r2SCAN+D3(BJ) predicts that ZrS2 (space group #166) has a wavenumber of the lowest-lying optical phonon at the Brillouin zone centre (negative if imaginary) of 161.7 cm⁻¹, an average lattice thermal conductivity at 300 K of 11.74 W/m-K, an in-plane (⊥ c) lattice thermal conductivity at 300 K of 16.16 W/m-K and an isotopically pure lattice thermal conductivity κ_pure at 300 K, averaged over x, y and z of 11.92 W/m-K. As measured, ZrS2 (P-3m1) has a thermal conductivity of 2.22 W/(m K).

SevenNet-l3i5 (machine-learned potential) predicts that Sr2Au (space group #139) has a wavenumber of the lowest-lying optical phonon at the Brillouin zone centre (negative if imaginary) of 54.22 cm⁻¹.